DFT results

According to HSE06, a tin dopant on a lead site (site 4 of 4) in orthorhombic Pb₈S₇Se (Cmmm, no. 65) (12.5% Sn doping) has a calculated largest energy gap near the Fermi level of 0.555 eV and a calculated energy of the lowest unoccupied state relative to the highest occupied state of 0.555 eV.